DFT results

compound	case	functional	remark	result
hydroxylated (101) surface of α-cristobalite SiO2 with 4.9 single silanol groups nm⁻²	etch step (*CH2)2(*O)SiF + HF(g) + NH3(g) → (*CH2)(*O)SiF2 + *CH3 + NH3(g) (HF breaking the Si-C back bond, with NH3 as the proton's relay; CH2 in place of two of the site's O neighbours), in-plane supercell area: 1.63 nm2	RPBE//r2SCAN+rVV10	r2SCAN+rVV10 missed its lab check on barriers; a higher saddle may lie on the way; the saddle covers only a later part of the step	intrinsic activation energy (relative to the adsorbed reactant) 2.42 eV; ΔETS (relative to the separated reactants) 1.52 eV
Ge(110) surface with each topmost Ge atom bonded to one H atom	etch step (*Ge)(*GeH)2Ge• + SF4(g) → (*Ge)(*GeH)2GeF + SF3(g) (the dangling bond taking F from SF4), lateral cell size: 1.36 nm²	RPBE//r2SCAN+rVV10	r2SCAN+rVV10 missed its lab check on barriers; semilocal DFT tends to lower or remove radicals' barriers	energy barrier from the adsorbed reactants to the transition state 0.53 eV; ΔETS vs. isolated reactants 0.70 eV; activation energy of the reverse reaction starting from the adsorbed products 1.44 eV; overall energy barrier (largest increase from any state to a subsequent one, including desorption) 0.70 eV
Si(100) 2×1 with both atoms of every dimer bearing one Cl	etch step (*Si)2(*SiCl)SnCl + Cl(g) → Sn-Cl-Si, with the radical bridging the two atoms whose bond has parted (Cl• breaking the Sn-Si back bond, from the Sn side; Sn in place of the reacting Si atom), in-plane supercell area: 1.18 nm2	HSE06-D3(BJ)//r2SCAN+rVV10	this method missed its lab check on barriers; a barrierless path may exist; its electronic state is in doubt; other bonds change too; semilocal DFT tends to lower or remove radicals' barriers; the saddle may be that of another motion	E_act relative to an intermediate state 0.40 eV; Ea,reverse relative to an intermediate 1.21 eV; max_(i<j) (Ej − Ei) along the reaction path 0.54 eV
β-Si3N4(0001) terminated with 6.0 NH2 and 6.0 NH groups per nm²	reaction N-H* + Mn(EtCp)2 → N-Mn(EtCp)* + EtCpH (first ligand exchange), 1.50 nm² simulation cell	RPBE//r2SCAN+rVV10	r2SCAN+rVV10 missed its lab check on barriers; a higher saddle may lie on the way; a spin crossing wasn't calculated	activation barrier from the adsorbed state 2.32 eV; reverse reaction barrier relative to the adsorbed product state 0.53 eV